{"formula": "formation of Mo(NH3)Br3* and Br* from Mo(NH3)Br4* on the Mo/N-terminated β-Mo2N(001) slab", "xc": "harmonic transition-state theory on RPBE//rev-vdW-DF2", "remark": "further bonds break past the saddle", "log10 of the forward rate constant in s⁻¹ at 200 °C": 10.2, "log10 of the forward rate constant in s⁻¹ at 300 °C": 10.6, "log10 of the forward rate constant in s⁻¹ at 400 °C": 10.9, "common logarithm of the rate constant of the back reaction in s⁻¹ per site, at 300 °C and unit coverages": 9.6}
{"formula": "β-Ga2O3", "case": "(N_O + Ga_i) complex, charge state +2, Ga site with 4 O neighbours at 1.84–1.87 Å and O site with 3 Ga neighbours at 1.84–1.94 Å", "xc": "DFT-r2SCAN", "average Bader charge of 2 O atoms 3.0 Å from the defect center [e]": -1.31, "average Bader charge of 2 O atoms 3.2 Å from the defect center [e]": -1.30, "Bader effective charge of an individual O atom at a distance of 3.3 Å from the defect center [e]": -1.30, "Bader effective charge of an individual Ga atom at a distance of 3.6 Å from the defect center [e]": 1.90, "Bader effective charge of an individual O atom at a distance of 3.7 Å from the defect center [e]": -1.30, "Bader effective charge of an individual Ga atom at a distance of 3.8 Å from the defect center [e]": 1.93}
{"formula": "amorphous SiN:H containing 20 at.% hydrogen (modeled as Si44N62H26)", "case": "one CO2 molecule, lowest-energy interstitial site of one cell, centre 2.61 Å from the nearest pristine host atom, shortest contact with the host O···H 2.14 Å", "xc": "rev-vdW-DF2 on r2SCAN+rVV10 geometries", "remark": "not checked against measurements; the glass is a bond-switching model; for the intact gas, which may also react with the glass", "ΔE_sol (free gas → dissolved state, negative if exothermic) [eV]": -0.59}
{"formula": "clean NiAl(110)", "case": "surface Ni atom (bonded to 6 Al and 4 Ni, and to W of the adsorbate; 0.1 Å below the adsorbate-free surface's top heavy atom) beside reacted W(CO)6 (split into C5O5W (on Al and Ni) and CO (on Ni)), adsorption density 1.08 nm⁻²", "xc": "PBEsol ΔSCF on r2SCAN+rVV10 geometries", "remark": "its lab check passed, but had no case like this; other products may be lower", "Ni 2p3/2 binding energy (referenced to the Fermi level, calibrated to one measured line) [eV]": 852.57, "Ni 2p3/2 BE shift from the substrate signal [eV]": -0.30}
{"formula": "gaseous isopropoxodimethylindium (InMe2(OiPr))", "case": "C atom (bonded to 3 H and C; one of 2 alike), isolated-molecule calculation", "xc": "r2SCAN ΔSCF on r2SCAN+rVV10 geometries", "remark": "its lab check passed, but lacked some of these elements", "C 1s binding energy (referenced to the vacuum level, calibrated to one measured line) [eV]": 289.88, "C 1s binding energy shift relative to C bonded to 4 H in gas-phase CH4 [eV]": -0.96, "C 1s CLS in the initial-state approximation, relative to C bonded to 4 H in an isolated CH4 molecule [eV]": -0.24, "final-state term of ΔBE(C 1s) vs. gas-phase CH4 (reference C bonded to 4 H) [eV]": -0.72}
{"formula": "wurtzite GaN", "case": "(Fe_Ga + V_N) complex, charge 0, spin 2, about Cs symmetry, nucleus: Ga with 4 N at 1.92 to 1.96 Å, 3.16 Å from the atom with the most spin, mean of 4 alike", "xc": "DFT-HSE06", "remark": "the isotropic part lacks core polarization", "gallium-69 contact hyperfine constant [MHz]": 9.31, "anisotropic part (A∥ − a_iso)/2 of the ⁶⁹Ga hyperfine interaction [MHz]": 0.83}
{"formula": "amorphous InGaZnO4 with a low mass density of 5.24 g cm⁻³", "case": "O atom (bonded to 1 In and 2 Zn; 3.86 Å from the defect) at an O vacancy holding one H (charge +1; as H on metal; the missing O was bonded to 1 In, 1 Ga and 1 Zn; nearest metals In at 2.1 Å, Zn at 2.4 Å, Ga at 3.3 Å, In at 3.5 Å and Zn at 3.7 Å)", "xc": "HSE06 on r2SCAN geometries", "remark": "such values missed their lab check; a learned potential made the glass; includes a lasting rearrangement of the glass", "nuclear quadrupole coupling constant C_Q of ¹⁷O [MHz]": 2.74}
{"formula": "heavily doped InGaZnO4 (R3m) in which 3.1×10²¹ fluorine atoms per cm³ replace 6.25% of the oxygen atoms", "case": "crystal with Ga and Zn in separate layers, periodic array of neutral dopants, site beside 1 Ga and 3 Zn, at the undoped r2SCAN lattice, site symmetry 3m, no spin-orbit coupling", "xc": "LAK on r2SCAN geometries", "remark": "not checked against measurements; another form is close in energy, and other methods may prefer it", "Fermi energy measured from the bottom of the conduction band [eV]": 1.938}
{"formula": "Mn at the (10-11)[1-210] symmetric tilt boundary in hexagonal close-packed Ru", "case": "replacing Ru, 7.6 solute atoms per nm²", "xc": "DFT-PBEsol", "remark": "the functionals differ on the solute's moment", "local magnetic moment on the Mn solute [μ_B]": 1.03}
{"formula": "pair of neutral Si and Rh atoms in vacuum", "case": "lowest-energy state found, with respect to the isolated atoms", "xc": "scalar-relativistic CCSD(T)", "remark": "not checked against measurements", "pair interaction energy at an interatomic distance of 1.8 Å [eV]": -3.224, "pair interaction energy at an interatomic distance of 2 Å [eV]": -4.184}
{"formula": "m-HfO2", "case": "(Ba_Hf + C_O) complex, charge +2, at a 3-fold site of O, C1 symmetry, local vibrational mode: the 3rd highest of 3", "xc": "DFT-r2SCAN", "remark": "its lab check passed, but had no case like this; the structure may be metastable in r2SCAN; may lie within the host's longitudinal optical band", "Δω_harm (¹²C→¹³C at defect C) [cm⁻¹]": -4.4}
{"formula": "removal of OH from gaseous TaO2(OH) to leave TaO2", "xc": "r2SCAN-D4//ωB97X-D3(BJ)", "remark": "not checked against measurements", "bond cleavage energy at 0 K [eV]": 4.86}
{"formula": "hydroxylated anatase TiO2(001), with 4.7 terminal OH per nm²", "case": "surface O atom (bonded to 2 Ti, and to Hf of the adsorbate; 0.9 Å below the adsorbate-free surface's top heavy atom) beside reacted Hf(NMe2)4 (turned into C8H25HfN4 (with H from the slab, on O and Ti)), coverage 0.78 per nm²", "xc": "HSE06 ΔSCF on r2SCAN+rVV10 geometries", "remark": "its lab check passed, but had no case like this; the real surface's full reconstruction is left out; other products may be lower", "O 1s XPS peak position on a binding-energy scale zeroed at the adsorbate-free surface's vacuum level and calibrated with one measured line [eV]": 536.33, "O 1s BE shift from the substrate signal [eV]": 0.57}
{"formula": "Cl_Se in free-standing monolayer 1T-SnSe2", "xc": "r2SCAN+rVV10", "remark": "a shallow level, mostly set by the cell's size; depends on the cell's size; such values missed their lab check", "(0/+1) thermodynamic transition level above the valence band edge [eV]": 0.77, "(0/+1) thermodynamic transition level below the conduction band edge [eV]": 0.34, "ε(+1/0) vs. vacuum [eV]": -5.57}
{"formula": "Si3N4 with an amorphous structure", "case": "reaction Si-N + H2 → Si-H + H-N of one molecule with one Si-N bond, one bond chosen as representative, 1.74 Å long, coordination 4 N at the attacked Si and 3 Si at the leaving N, angles to the bond at that N 93° and 145°", "xc": "rev-vdW-DF2 on r2SCAN+rVV10 geometries", "remark": "not checked against measurements; a learned potential made the glass", "energy of the unreacted molecule adjacent to the bond vs. the isolated molecule and guest-free glass [eV]": 1.25}
{"formula": "8-formula-unit anatase TiO2 cell containing 1 Sb_Ti and 1 N_O", "case": "lowest-energy configuration found, zero stress, space group Cm, ideal anatase axes with a ≤ b", "xc": "DFT-PBEsol", "remark": "not checked against measurements", "length of lattice vector a [Å]": 3.788, "unit-cell dimension b [Å]": 3.801, "c lattice parameter [Å]": 9.701, "unit-cell volume per formula unit (V/Z) [Å³]": 34.92}
{"formula": "C", "sg": "Fd-3m", "case": "C PKA, E_PKA = 32.6 eV, single run, coordination 4 C, 184-atom box, 0 K, recoil angle ≈3° to [100] and 52° to a PKA-to-neighbor bond vector, impact parameter b = 0.2 Å for C 3.5 Å ahead", "xc": "r2SCAN molecular dynamics", "E_kin of the PKA at 2.46 fs [eV]": 26.56, "E_kin of the PKA at 3.47 fs [eV]": 22.58, "E_kin of the PKA at 5.11 fs [eV]": 17.26, "E_kin of the PKA at 7.64 fs [eV]": 12.95, "E_kin of the PKA at 10.6 fs [eV]": 7.77, "E_kin of the PKA at 16.59 fs [eV]": 1.19}
{"formula": "hydroxylated low-cristobalite SiO2(101) with 4.9 non-geminal silanols per nm²", "case": "etch step (*O)2SiF2 + HCl(g) + H2O(g) → (*O)SiClF2 + *OH + H2O(g) (HCl breaking the Si-O back bond, with H2O as the proton's relay; once the site has reacted with 1 HF), cell area 1.63 nm²", "xc": "r2SCAN+rVV10", "remark": "the saddle covers only a later part of the step; the saddle covers only part of the step", "lower bound for the TS imaginary mode (magnitude) [cm⁻¹]": 79}
{"formula": "intermediate in the aqueous cleavage of the Ge-O bond of Ge(OH)3-OSiH3 (a cluster model of SiGe's oxide) by HF2⁻", "case": "3 further explicit waters, etchant at 1 mol/L, associative path; at this point: adduct", "xc": "ωB97M-V/SMD//B3LYP-D4", "WBI of the Ge–O bond to the leaving group": 0.57, "IAO partial charge of the central Ge [e]": 1.75, "IAO charge on the leaving O [e]": -0.99, "WBI of the newly formed Ge–F bond": 0.43}
{"formula": "AlH(CH3)Cl adsorbed on the Al/Rh-terminated RhAl(110) surface", "xc": "r2SCAN+rVV10//rev-vdW-DF2", "remark": "the same calculation in rev-vdW-DF2 missed its lab check on binding energies", "harmonic Gibbs free energy of adsorption at 10 Pa and 200 °C [eV]": -1.66, "harmonic Gibbs free energy of adsorption at 10 Pa and 300 °C [eV]": -1.39, "harmonic Gibbs free energy of adsorption at 10 Pa and 400 °C [eV]": -1.13}
{"formula": "glassy In2O3", "case": "O atom (bonded to 3 In; to 4 In without the defect; 3.29 Å from the defect) at an O vacancy (charge +2; the missing O was bonded to 3 In; nearest metals In at 2.1 Å, In at 2.5 Å, In at 3.3 Å, In at 3.4 Å and In at 3.5 Å)", "xc": "DFT-r2SCAN", "remark": "such values missed their lab check; a learned potential made the glass; includes a lasting rearrangement of the glass", "nuclear quadrupole coupling constant C_Q of ¹⁷O [MHz]": -4.48, "η (EFG)": 0.60}
{"formula": "pair of neutral Te and W atoms in vacuum", "case": "most stable electronic state found within the spin-unrestricted approach", "xc": "scalar-relativistic r2SCAN", "difference between the numbers of majority- and minority-spin electrons at 2.2 Å": 4, "difference between the numbers of majority- and minority-spin electrons at 2.4 Å": 4}
{"formula": "reaction acac* → CH3C(O)CHC(CH2)O* + H* on Ni/Si-terminated NiSi(010) (axes b < a < c)", "case": "acac: acetylacetonate", "xc": "rev-vdW-DF2", "breaking C-H bond distance at the TS [Å]": 1.65, "imaginary frequency of the transition state (magnitude, rigid slab) [cm⁻¹]": 913, "Bader charge on the adsorbate in the transition state (net) [e]": -2.30, "change in forward activation energy on including zero-point energy [eV]": -0.16}
{"formula": "corundum (Al2O3)", "case": "As_Al, defect charge -2, As in a relaxed off-site position, scattering by free carriers excluded, 1e20 defects per cm³, mean over crystal directions", "xc": "HSE06 (partly with r2SCAN force constants) + T-matrix and Boltzmann transport", "remark": "the same calculation in r2SCAN missed its lab check on dopants that give free carriers; the defect's scattering is probably a little low", "phonon thermal conductivity kph at 300 K for a Casimir length of 20 nm [W/m·K]": 9.37, "phonon thermal conductivity kph at 300 K for a Casimir length of 100 nm [W/m·K]": 13.8, "phonon thermal conductivity kph at 300 K for a Casimir length of 1000 nm [W/m·K]": 19.7}
{"formula": "reaction Mo(CH2CHCH2)Cp(CO)2(g) + 14/3 O3(g) → Mo(s) + 6 CO2(g) + 4 CO(g) + 5 H2(g)", "xc": "RPBE//rev-vdW-DF2", "remark": "this method missed its lab check, putting depositions too far uphill", "E_elec(products) − E_elec(reactants) [eV]": -30.69, "reaction free energy at 200 °C with each gas at 1 bar [eV]": -37.54, "reaction free energy at 300 °C with each gas at 1 bar [eV]": -38.79, "reaction free energy at 400 °C with each gas at 1 bar [eV]": -40.03}
{"formula": "MoSi2", "sg": "I4/mmm", "case": "free-standing (110) slab, 0.45 nm thick,, 2-atomic-layer film with current flowing along [1-10] at 300 K", "xc": "RPBE on rescaled r2SCAN geometries", "remark": "not checked against measurements", "ballistic conductance per unit width at E − EF = -0.2 eV [G₀/nm]": 4.66, "ballistic conductance per unit width at E − EF = -0.1 eV [G₀/nm]": 4.82, "ballistic conductance per unit width at E − EF = +0.1 eV [G₀/nm]": 3.94, "ballistic conductance per unit width at E − EF = +0.2 eV [G₀/nm]": 3.80}
{"formula": "an antiparallel bilayer of HfSe2 midway between AbC AcB and AbC BaC stacking", "case": "sites lettered from the bottom, anions in capitals, doped by two symmetric gates, carriers at 300 K, atoms held fixed", "xc": "DFT (LDA)", "remark": "not checked against measurements", "electronic free energy relative to AbC AcB stacking with 3×10¹³ electrons per cm² [meV per unit cell]": 12.19}
{"formula": "acid dissociation [CdF3(H2O)3]⁻ ⇌ [CdF3(OH)(H2O)2]²⁻ + H⁺ in aqueous solution", "xc": "r2SCAN-D4/SMD//B3LYP-D4 with 12 explicit outer waters", "remark": "the same calculation in ωB97M-V/SMD missed its lab check; the method's mean absolute error on like measurements is 2.6 log units", "dissociation constant (pKa, 25 °C)": 10.1}
{"formula": "pre-reactive complex for the oxidative addition reaction RhCl(PF3)2 + H2O → RhH(OH)Cl(PF3)2 in the gas phase", "case": "total electron spin 0", "xc": "ωB97X-D3(BJ)", "entropy change from the isolated reactants at 298 K and 1 bar [J/(mol K)]": -140.7, "sum of Hirshfeld charges on the atoms of the first reactant [e]": -0.16}
{"formula": "GaAs", "sg": "F-43m", "case": "Ga_As at the perfect screw dislocation, Burgers vector 1/2⟨110⟩, line along ⟨110⟩, core structure: glide set, reconstructed with a double period, one defect per 16.0 Å of line", "xc": "HSE06 on r2SCAN geometries", "remark": "the same calculation in r2SCAN missed its lab check in Si", "dislocation binding energy with the Fermi level at the middle of the band gap, positive if attractive, defect charge -1 in the bulk and 0 at the dislocation core [eV]": 1.51, "defect–dislocation binding energy for q = 0, positive for attraction [eV]": 1.86, "defect–dislocation binding energy for q = -1, positive for attraction [eV]": 1.43, "defect–dislocation binding energy for q = -2, positive for attraction [eV]": 1.20}
{"formula": "the gas-phase reaction CrCp2 + H2O → CrCp(OH) + CpH", "xc": "transition-state theory on ωB97M-V//PBE0-D3(BJ)", "remark": "not checked against measurements; unsure, as CCSD(T) disagrees; a ground state's spin is unsure; the products need a change of spin; the barrier from the reactants' complex may be much higher", "log10 of the pseudo-first-order rate constant in s⁻¹ at 100 Pa of co-reactant and 200 °C": -13.3, "log10 of the pseudo-first-order rate constant in s⁻¹ at 100 Pa of co-reactant and 300 °C": -10.6, "log10 of the pseudo-first-order rate constant in s⁻¹ at 100 Pa of co-reactant and 400 °C": -8.6}
{"formula": "chd adsorbed on N/Ti-terminated TiN(100)", "case": "chd: 1,3-cyclohexadiene", "xc": "r2SCAN+rVV10//rev-vdW-DF2", "remark": "the same calculation in rev-vdW-DF2 missed its lab check", "adsorbate binding energy (negative = attractive) [eV]": -0.99, "reaction energy of formation from gaseous CH4 and gaseous H2 [eV]": 6.41}